First-principles data

linear response in r²SCAN predicts that hexagonal LaPd5 in P6/mmm has an EPC constant λ (r2SCAN, SOC-corrected where applicable) of 0.70.
linear response in r²SCAN gives Mg2RhAg in P4/mmm an EPC constant λ (r2SCAN, SOC-corrected where applicable) of 0.17.
linear response in r²SCAN predicts that La3NiGa10 in Pmmm has an EPC constant λ (r2SCAN, SOC-corrected where applicable) of 0.45.
linear response in r²SCAN gives orthorhombic Mg6NiRh5 in Immm an EPC constant λ (r2SCAN, SOC-corrected where applicable) of 0.16.
linear response in r²SCAN predicts that tetragonal palladium silicide in I4/mmm has an EPC constant λ (r2SCAN, SOC-corrected where applicable) of 0.27.
linear response in r²SCAN predicts that NiCu3 in Pm-3m has an EPC constant λ (r2SCAN, SOC-corrected where applicable) of 0.10.
linear response in r²SCAN gives orthorhombic Ca3Cu4Zn4 in Immm (spin-orbit: if heavy) an EPC constant λ (r2SCAN, SOC-corrected where applicable) of 0.35.
linear response in r²SCAN gives Ca3RhGa3 in Imm2 (spin-orbit: if heavy) an EPC constant λ (r2SCAN, SOC-corrected where applicable) of 0.45.
linear response in r²SCAN predicts that trigonal YZr3Al8 in P3m1 (spin-orbit: if heavy) has an EPC constant λ (r2SCAN, SOC-corrected where applicable) of 0.17.
linear response in r²SCAN gives CsCl-type MgRh in Pm-3m an EPC constant λ (r2SCAN, SOC-corrected where applicable) of 0.19.
linear response in r²SCAN predicts that orthorhombic Sr3In2Ge in Cmcm has an EPC constant λ (r2SCAN, SOC-corrected where applicable) of 0.29.
linear response in r²SCAN predicts that orthorhombic Sc3SiS2 in Immm has an EPC constant λ (r2SCAN, SOC-corrected where applicable) of 0.23.
linear response in r²SCAN gives monoclinic Ni2InGe in P21/m an EPC constant λ (r2SCAN, SOC-corrected where applicable) of 0.33.
linear response in r²SCAN predicts that Nb2CS MAX phase has an EPC constant λ (r2SCAN, SOC-corrected where applicable) of 0.93.
linear response in r²SCAN gives orthorhombic Pd2Zn in Pnma an EPC constant λ (r2SCAN, SOC-corrected where applicable) of 0.12.
linear response in r²SCAN predicts that tetragonal LiMg6Rh2 in P42/mnm has an EPC constant λ (r2SCAN, SOC-corrected where applicable) of 0.25.